Computed values

RbAuBr3 (space group C2/m) / r2SCAN / calculated min. direct gap: 0.74 eV
MgNiP (space group Pnma) / r2SCAN / total magnetic moment per atom: 0.0 μB/atom